* trigonal Au1 Br1 Cu1 I1 (space group P3m1): HSE theoretical Eg (direct) 1.273 eV, harmonic mean of the directional hole effective masses 0.527 m0
* α-cristobalite GeO2 (space group P41212): GGA-PBEsol harmonic mean of the directional hole effective masses 2.705 m0